PBEsol predicts that SnPbAuCl7 (P1, No. 1) has a formation energy of -0.8 eV/atom.